DFT results

According to r²SCAN+rVV10, K3CePa3Se8 in R-3m has a N(EF) of 0.47 per eV per atom.
At the r²SCAN+rVV10 level, Ba2PtSbN in P4/mmm shows a N(EF) of 0.26 per eV per atom.
At the r2SCAN level, Ca4MgPd3 in I4/mcm shows a N(EF) of 0.43 per eV per atom.
At the r2SCAN level, TaVSn in Cmcm shows a N(EF) of 0.58 per eV per atom.
At the r2SCAN level, La2MnScSe5 in Cmc21 shows a N(EF) of 0.48 per eV per atom.
At the r2SCAN level, HfTa4Nb2 in Ama2 shows a N(EF) of 0.64 per eV per atom.
According to r²SCAN+rVV10, Ba2PtGa in R3m has a N(EF) of 0.80 per eV per atom.
At the r2SCAN level, Rh2IrPt2 in Immm shows a N(EF) of 1.31 per eV per atom.